| crystal | case | method | remark | net Ru atom uptake per ALD cycle at 100 °C [atoms/nm²] |
|---|---|---|---|---|
| Ru growth on Ru(101̄1) by thermal ALD with alternating pulses of Ru(acac)3 and O₂ | doses: 10 Pa for 2 s then 100 Pa for 10 s, with 5 s purges, acac: acetylacetonate | a mean-field microkinetic model on rev-vdW-DF2 (worse than guessing on published processes) | this model missed its lab check; the precursor already loosens a ligand as it lands; the model has no sink for the precursor's carbon, so any that stays limits growth; saturation is unsure, as dense layers rebuild the surface; no growth of Ru, with solid RuO2 favoured; that may be false, as this functional puts deposition too far uphill | 0.00 |